Calculated properties

## Nb5Al2C3 [R-3m]
DFT (PBEsol) results
enthalpy of formation: -0.62 eV/atom

## rock-salt VC [Fm-3m]
SevenNet-0 (machine-learned potential) results
enthalpy of formation: -0.48 eV/atom
observed: formation enthalpy -24.1 kcal/mol (cubic face-centered)